As measured, GaP0.5As0.5 (alloy, F-43m) has a smallest direct gap of 2.04 eV (polycrystal, 1e+17 carriers per cm³, 300 K, electroreflectance). When the ordered GaP0.5As0.5(11-20) surface (P3m1) (3.9-Å-thick slab) is calculated with PBE0@PBE, the calculated direct gap Eg,dir is 3.299 eV.